| Compound | Symmetry | Case | Functional | Result |
|---|---|---|---|---|
| tetragonal BiZnZr | I4/mmm | - | HSE | bulk modulus 69 GPa |
| tetragonal PH4Br | P4/nmm | +4.5% shear strain between [100] and [001] | rVV10 | energy relative to the unstrained cell 1.237 meV/atom; shear stress 0.683 GPa |